DFT results

At the HSE06@PBE level, a sheet of Bi2S3 shows a computed band gap of 1.72 eV.
According to LDA, HfZrTi2Ge4 (space group Pmm2) (1 + 1 superlattice) has a density of states within about 0.4 eV of the Fermi level of 0.498 states/eV per atom.
According to PBE+D3(BJ), tetragonal Al₂SbAs (space group P4̄m2) ((1+1) SL) has a volume of 25.8 Å³ per atom.
At the LDA level, trigonal Zn₄P₂IBr (space group P3m1) ((1+1) SL) shows a volume of 22.7 Å³ per atom.
At the PW91 level, a sheet of CoTe2 (two layers, turned 180°, Te over Te) shows a density of states within about 0.2 eV of the Fermi level of 0.601 states/eV per atom.
At the HSE03 level, a sheet of GeBiSbS4 (two layers, turned 180°, S over a deeper S) (remark: doubtful: the step to a band edge, which was taken from another method's bands, may not hold here) shows a computed band gap of 0.00 eV.
At the PBE level, tetragonal WGe₂ (space group I4/mmm) shows a computed band gap of 0.00 eV.
According to SCAN, monoclinic PdAuSn₄Bi₄ (space group C2) ((1+1) SL) has a density of states within about 0.4 eV of the Fermi level of 0.454 states/eV per atom.